Calculated properties

1. amorphous SiO2 with one OH group to six Si (modelled as Si36O75H6), one CO2 molecule, at one cell's bottleneck, centred 2.14 Å from the nearest atom of the undisturbed glass, closest contact O to H 1.83 Å: rev-vdW-DF2 on r²SCAN+rVV10 geometries (remark: not checked against measurements; the glass is a bond-switching model; a lower path may be missing) permeation energy barrier ΔE_perm (top of the easiest pathway through the glass, with the free gas as zero) 0.42 eV, energy barrier for diffusion along the easiest path through the glass (highest point minus lowest-energy site) 0.93 eV